At the HISS level, MgIn2Se4 (I-42m) (+0.8% (110) biaxial strain) shows a computed min. direct gap of 2.392 eV, an energy difference ΔE with respect to the unstrained lattice of 0.811 meV atom⁻¹ and a direction-averaged in-plane stress σ_ip (positive for tension) of 0.570 GPa. According to evGW0@r2SCAN, SnZrI6 (R-3) has a computed min. direct gap of 2.488 eV. At the PBE0 level, MgCN2 (R-3m) (-1% biaxial strain in the (11-20) plane) shows a computed min. direct gap of 6.610 eV. At the HISS level, MgZn3Se3Te (Pmm2) shows a computed min. direct gap of 2.606 eV and a hole eff. mass (directional harmonic avg.) of 0.374 m0. According to r2SCAN meta-GGA, NaBr (P4_2/mnm) has a computed min. direct gap of 4.824 eV. Measurements on NaBr (Fm-3m) find a band gap of 7.4 eV. According to DFT (PBEsol), ordered AlP0.5Sb0.5 (Pmc2_1) (under uniaxial strain of +1.2% in the [001] direction) has a computed min. direct gap of 0.785 eV. At the HSE06 hybrid DFT level, SrCa2Tl2As4 (C2/m) (using the SrCa2In2As4 cell parameters) shows a computed min. direct gap of 0.658 eV. At the r2SCAN+D3(BJ)-ATM level, Ba2LaTaSe6 (R-3) shows a computed min. direct gap of 1.110 eV.